CsCaBi (space group Cmcm) by HSE06 => calculated minimum direct band gap 1.72 eV